According to BEEF-vdW, tetragonal K5PS (P4/mmm) has a cell volume per atom of 34.2 A^3/atom.
According to revPBE0, CdZn3S3Te (Cm) (+1.5% uniaxial strain along [100]) has a cell volume per atom of 24.0 A^3/atom.
At the TM level, tetragonal CuAu2AsSe4 (I-42m) shows a cell volume per atom of 23.7 A^3/atom.
At the HSE06 level, trigonal Li2CrO2 (P-3m1) (remark: not the ground state) shows a cell volume per atom of 12.7 A^3/atom.